{"compound": "ytterbium tetraboride (YbB₄)", "space_group": "P4/mbm, No. 127", "system": "(221) slab", "method": "r2SCAN+rVV10", "surface formation energy [J/m²]": 2.3}
{"compound": "Fe₂Rh₅Ge", "space_group": "Pbam, No. 55", "method": "r²SCAN", "maximum local magnetic moment [μB]": 3.44, "net magnetization [T]": 1.07, "spin polarization ratio at the Fermi energy (absolute value) [%]": 5, "energy advantage of parallel spin alignment over the best alternative arrangement [meV per magnetic atom]": 71}
{"compound": "(111) La₃Ag₃Bi₄ surface", "space_group": "I4̄3d, No. 220", "method": "r²SCAN", "surface formation energy [J/m²]": 0.9}
{"compound": "(010) pyroxene-type BiGaO₃ surface", "method": "r2SCAN+rVV10", "remark": "about 1.8 eV more on a face of like energy", "semilocal EA [eV]": 2.55, "IE (semilocal DFT) [eV]": 4.90}
{"compound": "(110) CuZn₂GaS₄ surface", "space_group": "I4̄, No. 82", "method": "r²SCAN", "surface formation energy [J/m²]": 0.7}
{"compound": "wurtzite-derived zinc titanium nitride", "method": "the study of doping limits (r2SCAN, against HSE06's band edges)", "n-type doping limit below the CBM [eV]": 0.91, "E_F − E_V at the p-type doping limit [eV]": 1.55, "larger of the n-type and p-type doping limits [eV]": 1.55}
{"compound": "Ca₁₂(SeO)(O₂)₅F₁₂", "space_group": "P1, No. 1", "method": "HSE06", "calculated bandgap [eV]": 4.5}
{"compound": "WSi₁₅N₃₂", "space_group": "R3̄, No. 148", "method": "r²SCAN", "remark": "the magnetic order is undecided", "magnetic moment [μ_B/atom]": 0.0}